1. Co-Pt-Cu compound Co3PtCu4 [P2/m, monoclinic], neutral antisite Pt on the Co sublattice (next to 6 Co, 4 Cu and 2 Pt), pure-element reservoirs, 32-atom supercell: PET-OMat-S (machine-learned potential) defect formation enthalpy ΔHf -0.4 eV
2. barium silver gallium germanide (BaAgGaGe2) [I-4m2, tetragonal]: GGA-PBEsol (remark: without LO-TO splitting) highest Γ-point phonon frequency 205 cm⁻¹